[r2SCAN+rVV10] InGaN₂ (010) (Pmc2₁) [wurtzite (10-10)] covered by CuScO₂ (101̄0) (P6₃/mmc): work of separation = 1.20 J/m², shortest distance across = 2.26 Å, interface dipole = 0.286 eV
[r2SCAN+rVV10] C2/m GaTe(20-1) on F-43m ZnTe(100): work of separation = 0.205 J/m², shortest distance across = 2.88 Å, interface dipole = -0.552 eV
[r2SCAN with hybrid band edges] 4H-SiC/amorphous Ho₀.₆Si₀.₄O₁.₇ interface (remark: a learned potential made the glass; this method failed a lab check: barrier for electrons; 4f levels left out): electron barrier = 1.22 eV
[r2SCAN+rVV10] TaO₂ (100) (P4₂/mnm) covered by Na (111) (Im3̄m): work of separation = 0.898 J/m², shortest distance across = 2.30 Å, contact potential = -1.73 eV
[r2SCAN+rVV10] Pnma TcP3(100) on 6H SiC(10-10): shortest distance across = 1.67 Å, interface dipole = -0.347 eV
[r2SCAN+rVV10 with HSE06 band edges] MoTeS/MoTe₂ van der Waals heterostructure: electron barrier from the lower sheet into the upper = -0.885 eV
[r2SCAN meta-GGA] GaN/amorphous Al₀.₅Er₀.₅O₁.₀₉N₀.₂₇ interface (remark: a learned potential made the glass): insulator density = 6.29 g/cm³, insulator's optical permittivity = 3.61
[r2SCAN+rVV10] Ba₂ZnN₂ (001) (I4/mmm) covered by PbTiO₃ (210) (P4mm): work of separation = 2.05 J/m², shortest distance across = 1.84 Å, interface dipole = 1.61 eV